Calculated properties

Calculations on triclinic Sb<sub>2</sub>VO<sub>5</sub> in P-1 with RS-DDH (remark: doubtful) yield a theoretical widest gap in the density of states around E<sub>F</sub> of 3.086 eV.
With r2SCAN meta-GGA, we obtain for a neutral Al vacancy in Gd3AlO6 in Cmc21 (40-atom cell) a theoretical widest gap in the density of states around E<sub>F</sub> of 3.409 eV and a theoretical energy separation between the highest filled and lowest empty states of 0.000 eV.
With DFT-LDA, we obtain for Na2TlInS4 in P2/m a theoretical widest gap in the density of states around E<sub>F</sub> of 0.619 eV and a theoretical energy separation between the highest filled and lowest empty states of 0.619 eV.
Calculations on a neutral Pt vacancy (site 2 of 2) in Ti3Pt2NiSi3 in P3m1 (36-atom cell) with HISS yield a theoretical widest gap in the density of states around E<sub>F</sub> of 0.887 eV and a theoretical energy separation between the highest filled and lowest empty states of 0.887 eV.
Calculations on orthorhombic SiGeO<sub>4</sub> in Cmmm with HSE06 hybrid DFT yield a theoretical widest gap in the density of states around E<sub>F</sub> of 4.954 eV and a theoretical energy separation between the highest filled and lowest empty states of 4.954 eV.
With TPSSh, we obtain for the Ga<sub>In</sub> defect (site 4 of 4) in triclinic In<sub>4</sub>AlAsSb<sub>4</sub> in P1 (1 in 12) a theoretical widest gap in the density of states around E<sub>F</sub> of 0.475 eV and a theoretical energy separation between the highest filled and lowest empty states of 0.475 eV.
With HSE06 hybrid DFT, we obtain for trigonal BaIrPtO<sub>6</sub> in P312 a theoretical widest gap in the density of states around E<sub>F</sub> of 1.089 eV, a theoretical energy separation between the highest filled and lowest empty states of 1.089 eV and a largest on-site spin moment of 1.464 μB.
With evGW0@r2SCAN, we obtain for a neutral Zn-on-Be antisite in BeZnSe2 in Pmc21 (32-atom cell) a theoretical widest gap in the density of states around E<sub>F</sub> of 3.810 eV and a theoretical energy separation between the highest filled and lowest empty states of 3.810 eV.
With HISS, we obtain for trigonal GaAlTeSe in P3m1 a theoretical widest gap in the density of states around E<sub>F</sub> of 1.594 eV and a theoretical energy separation between the highest filled and lowest empty states of 1.594 eV.
With r2SCAN meta-GGA, we obtain for a neutral Zn vacancy (site 1 of 2) in BeHg3Zn2Te6 in Cm (36-atom cell) a theoretical widest gap in the density of states around E<sub>F</sub> of 0.701 eV and a theoretical energy separation between the highest filled and lowest empty states of 0.000 eV.
With HSE06 hybrid DFT, we obtain for orthorhombic YAlN<sub>2</sub> in Pna2<sub>1</sub> a theoretical widest gap in the density of states around E<sub>F</sub> of 3.531 eV and a theoretical energy separation between the highest filled and lowest empty states of 3.531 eV.
With HSE06 hybrid DFT, we obtain for NaYTl2Cl6 in R-3 a theoretical widest gap in the density of states around E<sub>F</sub> of 5.311 eV and a theoretical energy separation between the highest filled and lowest empty states of 5.311 eV.